- HfNZr$_2$ in Immm, orthorhombic: PET-OMAD-S (machine-learned potential) heat of formation -1.01 eV atom⁻¹
- FeNbRu$_2$ in P4/mmm, tetragonal, neutral missing ruthenium atom, cell size N$_{atoms}$ = 32: r²SCAN average displacement of first-nearest-neighbor atoms away from the defect site -0.040 Å, largest displacement of a host atom 0.088 Å
- PbSSeSn (010) in Cm, monoclinic, 4.2 Å thick film: GGA-PBEsol calculated band gap 1.33 eV
- HfSi$_2$Ta$_2$Zr, (100) slab, ~8 Å thick: LDA average DOS within approximately ±0.2 eV of the Fermi level 1.046 states/eV per atom
- AsHf$_2$P$_5$Y$_4$ in C2/m, monoclinic: BEEF-vdW average DOS within approximately ±0.4 eV of the Fermi level 0.266 states/eV per atom, formation energy referenced to the P$\bar{3}$m1 phases of Y$_2$HfP$_3$ and Y$_2$HfAs$_3$ -0.301 meV/atom
- Rb2MgHF3 in Immm, (100) surface, 6.1 Å film: GGA-PBEsol ionization potential 4.60 eV
- Al$_3$Ge$_2$PdSr$_3$ in P$\bar{6}$2m, hexagonal: r²SCAN average DOS within approximately ±0.4 eV of the Fermi level 0.396 states/eV per atom, G$_H$ 35.79 GPa, Young's modulus E in the Hill approximation 88.97 GPa, elastic stiffness c11 83.77 GPa, elastic stiffness c12 37.21 GPa, elastic stiffness c13 40.63 GPa
- Cl$_2$Se$_2$Zr, atomically thin sheet: WC EA 4.35 eV
- rock-salt GaTe in Fm-3m, (001) surface, 17.4 Å film: r²SCAN specific surface energy 0.21 J m⁻²
- Ag$_2$S$_3$Sb in Imm2, orthorhombic: GGA-PBEsol bulk modulus 47 GPa
- AgBr$_2$I in C2/m, monoclinic: SevenNet-0+D3(BJ) (machine-learned potential) (remark: doubtful: it relaxed to a cell whose proportions differ from the given one's by over 8%) mean atomic volume 30.2 Å3/atom
- w-aluminium nitride, silver replacing aluminum, substitution level 1/36: HSE06 (remark: doubtful: the run may have ended in a false, metastable or unconverged electronic or spin state) calculated largest E$_g$ near the Fermi energy 3.366 eV, calculated gap between the highest occupied and lowest unoccupied levels 0.000 eV [expt.: undoped AlN (2H, P63mc): band gap = 6.2 eV (direct)]